DFT results

1. ScGaAlN3 (space group No. 107), in the ScInAlN3 lattice: PBE reciprocal of the direction-averaged inverse hole effective mass 0.285 m_e
2. LaAlO3 (space group R-3): LDA (remark: doubtful) reciprocal of the direction-averaged inverse hole effective mass 1.833 m_e
3. K3ScCl6 (space group No. 225): r²SCAN (remark: doubtful) reciprocal of the direction-averaged inverse hole effective mass 2.223 m_e
4. CdZnNbVO7 (space group P1), -3% biaxial strain in the (001) plane, other dimensions held: PBE reciprocal of the direction-averaged inverse hole effective mass 2.628 m_e, average in-plane normal stress (+ tensile, − compressive) -6.464 GPa